formula & symmetry & case & method & remark & surface energy per unit area [J/m^2] \\
\hline
Ta$_{2}$W$_{2}$B (170) surface & No. 63 & - & r²SCAN & - & 3.58 \\
CaMg$_{2}$Rh (001) surface & No. 62 & - & r²SCAN & - & 0.88 \\
CuBSe2 & Pna21 & (120) surface & r²SCAN & - & 0.34 \\
YSb$_{2}$O$_{4}$Cl (001) surface & No. 90 & - & r²SCAN & - & 0.16 \\
SrCa$_{2}$PbSe$_{3}$S (100) surface & No. 123 & - & r²SCAN & - & 0.33 \\
InSb-IV (001) surface & No. 63 & - & r²SCAN+rVV10 & - & 0.46 \\
Re₂GaAlSi₂(101) surface & P4mm, no. 99 & - & r²SCAN & may be polar & 2.54 \\
Ga$_{2}$GeSbAs (100) surface & No. 44 & - & r²SCAN+rVV10 & - & 0.85 \\
CaGeN$_{2}$ (101) surface & No. 19 & - & r²SCAN+U & - & 1.61 \\
MnS (21$\bar{3}$0) surface & No. 194 & - & r²SCAN+U & - & 0.70 \\
MgCdZn$_{2}$P$_{4}$ (10$\bar{2}$) surface & No. 4 & - & r²SCAN & - & 0.66 \\
cubic CsCdBr$_{3}$ (310) surface & - & - & r²SCAN+rVV10 & - & 0.30 \\
CeOCl2 & P63/mmc & (0001) surface & r²SCAN+rVV10 & - & 0.12 \\
Nb$_{2}$MoSe (110) surface & No. 133 & - & r²SCAN & - & 0.58 \\
AgMoOF$_{5}$ (1$\bar{2}$4) surface & No. 2 & - & r²SCAN+rVV10 & perhaps lowered by a distortion & 0.25 \\
Pb$_{3}$Bi$_{2}$Te$_{6}$ (111) surface & No. 70 & - & r²SCAN+rVV10 & - & 0.36 \\